r2SCAN + spin-orbit coupling gives lithium gold phosphide (LiAuP2) (Cc) a valence spin splitting of 0.00 meV, a valence spin splitting coefficient α of 0.08 eV Å and a conduction spin splitting of 2 meV. r2SCAN + spin-orbit coupling gives Cs2La2CeS6 (C2/m) a valence spin splitting of 0.00 meV, a valence spin splitting coefficient α of 0.00 eV Å, a conduction spin splitting of 0.00 meV and a conduction spin splitting coefficient α of 0.00 eV Å. r2SCAN + spin-orbit coupling gives ordered ZnSe0.2S0.8 (P3m1) a valence spin splitting of 0.00 meV and a conduction spin splitting of 0.00 meV. r2SCAN + spin-orbit coupling gives GaSb (gallium antimonide) (P42/mnm) a valence spin splitting of 0.00 meV, a valence spin splitting coefficient α of 0.00 eV Å, a conduction spin splitting of 0.00 meV and a conduction spin splitting coefficient α of 0.00 eV Å. r2SCAN + spin-orbit coupling predicts that BCl3Cs (Pnnm) has a valence spin splitting of 0.00 meV, a valence spin splitting coefficient α of 0.00 eV Å, a conduction spin splitting of 0.00 meV and a conduction spin splitting coefficient α of 0.00 eV Å. r2SCAN + spin-orbit coupling gives Ag3SF (R3) a valence spin splitting of 120 meV, a conduction spin splitting of 0.00 meV and a conduction spin splitting coefficient α of 0.10 eV Å. r2SCAN + spin-orbit coupling gives Br5Cs3I2Sn2 (I4/mmm) a valence spin splitting of 0.00 meV, a valence spin splitting coefficient α of 0.00 eV Å, a conduction spin splitting of 0.00 meV and a conduction spin splitting coefficient α of 0.00 eV Å. r2SCAN + spin-orbit coupling gives NaAlF4 (sodium tetrafluoroaluminate) (Cmcm) a valence spin splitting of 0.00 meV, a valence spin splitting coefficient α of 0.00 eV Å, a conduction spin splitting of 0.00 meV and a conduction spin splitting coefficient α of 0.00 eV Å. r2SCAN + spin-orbit coupling gives InVTe2O8 (P21/c) a valence spin splitting of 0.00 meV, a valence spin splitting coefficient α of 0.00 eV Å, a conduction spin splitting of 0.00 meV and a conduction spin splitting coefficient α of 0.00 eV Å. r2SCAN + spin-orbit coupling gives C8H12O4 (P-1) a valence spin splitting of 0.00 meV, a valence spin splitting coefficient α of 0.00 eV Å, a conduction spin splitting of 0.00 meV and a conduction spin splitting coefficient α of 0.00 eV Å. r2SCAN + spin-orbit coupling gives F12Ge5 (P21/c) a valence spin splitting of 0.00 meV, a valence spin splitting coefficient α of 0.00 eV Å, a conduction spin splitting of 0.00 meV and a conduction spin splitting coefficient α of 0.00 eV Å. r2SCAN + spin-orbit coupling predicts that K2SSeSn (P21/m) has a valence spin splitting of 0.00 meV, a valence spin splitting coefficient α of 0.00 eV Å, a conduction spin splitting of 0.00 meV and a conduction spin splitting coefficient α of 0.00 eV Å. r2SCAN + spin-orbit coupling gives LuNaO8S2 (P21/m) a valence spin splitting of 0.00 meV, a valence spin splitting coefficient α of 0.00 eV Å, a conduction spin splitting of 0.00 meV and a conduction spin splitting coefficient α of 0.00 eV Å. r2SCAN + spin-orbit coupling predicts that Al4F3HO9Si2 (Pc) has a valence spin splitting of 0.00 meV and a conduction spin splitting of 0.00 meV. r2SCAN + spin-orbit coupling gives magnesium tantalum oxide (Mg2Ta2O7) (P-1) a valence spin splitting of 0.00 meV, a valence spin splitting coefficient α of 0.00 eV Å, a conduction spin splitting of 0.00 meV and a conduction spin splitting coefficient α of 0.00 eV Å. r2SCAN + spin-orbit coupling predicts that C13H9BF2N2O (Cc) has a valence spin splitting of 0.00 meV and a conduction spin splitting of 0.00 meV. r2SCAN + spin-orbit coupling gives sodium actinium bismuth selenide (Na3AcBi2Se6) (C2/m) a valence spin splitting of 0.00 meV, a valence spin splitting coefficient α of 0.00 eV Å, a conduction spin splitting of 0.00 meV and a conduction spin splitting coefficient α of 0.00 eV Å. r2SCAN + spin-orbit coupling predicts that RbAg(SeO4)2 (C2/m) has a valence spin splitting of 0.00 meV, a valence spin splitting coefficient α of 0.00 eV Å, a conduction spin splitting of 0.00 meV and a conduction spin splitting coefficient α of 0.00 eV Å. r2SCAN + spin-orbit coupling predicts that lithium cadmium chloride (Li2CdCl4) (Imma) has a valence spin splitting of 0.00 meV, a valence spin splitting coefficient α of 0.00 eV Å, a conduction spin splitting of 0.00 meV and a conduction spin splitting coefficient α of 0.00 eV Å. r2SCAN + spin-orbit coupling gives niobium ruthenium germanide (Nb2Ru3Ge2) (R3m) a valence spin splitting of 0.00 meV, a valence spin splitting coefficient α of 0.06 eV Å, a conduction spin splitting of 0.00 meV and a conduction spin splitting coefficient α of 0.05 eV Å. r2SCAN + spin-orbit coupling predicts that BaTeO3 (barium tellurite) (Pnma) has a valence spin splitting of 0.00 meV, a valence spin splitting coefficient α of 0.00 eV Å, a conduction spin splitting of 0.00 meV and a conduction spin splitting coefficient α of 0.00 eV Å. r2SCAN + spin-orbit coupling predicts that Mg3UN4 (I4/mmm) has a valence spin splitting of 0.00 meV, a valence spin splitting coefficient α of 0.00 eV Å, a conduction spin splitting of 0.00 meV and a conduction spin splitting coefficient α of 0.00 eV Å. r2SCAN + spin-orbit coupling gives cesium titanium selenide (Cs2TiSe3) (Cmcm) a valence spin splitting of 0.00 meV, a valence spin splitting coefficient α of 0.00 eV Å, a conduction spin splitting of 0.00 meV and a conduction spin splitting coefficient α of 0.00 eV Å. r2SCAN + spin-orbit coupling gives barium aluminum sulfide (Ba5Al2S8) (Cmce) a valence spin splitting of 0.00 meV, a valence spin splitting coefficient α of 0.00 eV Å, a conduction spin splitting of 0.00 meV and a conduction spin splitting coefficient α of 0.00 eV Å. r2SCAN + spin-orbit coupling predicts that Li2O11P2V2 (P21212) has a valence spin splitting of 0.00 meV and a conduction spin splitting of 0.00 meV. r2SCAN + spin-orbit coupling predicts that RbLi2As (Pmmn) has a valence spin splitting of 0.00 meV, a valence spin splitting coefficient α of 0.00 eV Å, a conduction spin splitting of 0.00 meV and a conduction spin splitting coefficient α of 0.00 eV Å. r2SCAN + spin-orbit coupling predicts that BiO8P2Tl3 (P-3m1) has a valence spin splitting of 0.00 meV, a valence spin splitting coefficient α of 0.00 eV Å, a conduction spin splitting of 0.00 meV and a conduction spin splitting coefficient α of 0.00 eV Å. r2SCAN + spin-orbit coupling gives potassium thallium rhodium chloride (K2TlRhCl8) (P2/m) a valence spin splitting of 0.00 meV, a valence spin splitting coefficient α of 0.00 eV Å, a conduction spin splitting of 0.00 meV and a conduction spin splitting coefficient α of 0.00 eV Å. r2SCAN + spin-orbit coupling predicts that C24H26N2O2Si2 (P-1) has a valence spin splitting of 0.00 meV, a valence spin splitting coefficient α of 0.00 eV Å, a conduction spin splitting of 0.00 meV and a conduction spin splitting coefficient α of 0.00 eV Å. r2SCAN + spin-orbit coupling gives SiB3 (silicon triboride) (Imma) a valence spin splitting of 0.00 meV, a valence spin splitting coefficient α of 0.00 eV Å, a conduction spin splitting of 0.00 meV and a conduction spin splitting coefficient α of 0.00 eV Å. r2SCAN + spin-orbit coupling predicts that LaInOSe2 (P4/nmm) has a valence spin splitting of 0.00 meV, a valence spin splitting coefficient α of 0.00 eV Å, a conduction spin splitting of 0.00 meV and a conduction spin splitting coefficient α of 0.00 eV Å. r2SCAN + spin-orbit coupling gives strontium nickel nitride (SrNiN3) (C2/m) a valence spin splitting of 0.00 meV, a valence spin splitting coefficient α of 0.00 eV Å, a conduction spin splitting of 0.00 meV and a conduction spin splitting coefficient α of 0.00 eV Å.